crystal	symmetry	theory	result
triclinic Pb4H6Cl10Si4	P-1, no. 2	r2SCAN+D3(BJ)	electron effective mass 1.01 mₑ
CrVZrN3	P3m1	DFT (LDA)	electronic density of states near the Fermi level (within about 0.2 eV) 0.566 states/eV per atom; spin polarization P close to the Fermi level 5.91 %; largest atomic spin magnetic moment 1.858 μ_B